Simulation summary

crystal, case, theory, remark, ⁶⁹Ga quadrupolar coupling constant C_Q [MHz], Voronoi spin population of the atom [electrons]
wurtzite GaN, "complex of a H interstitial defect and a vacancy on the Ga sublattice, charge +1, spin 3/2, about Cs symmetry, nucleus: Ga with 4 N at 1.93 to 1.95 Å, 1.95 Å from the atom with the most spin, mean of 2 alike", DD-PBE0 on HSE06 geometries, a state with opposed spins is lower; the ground state is unsure, 12.0, -0.002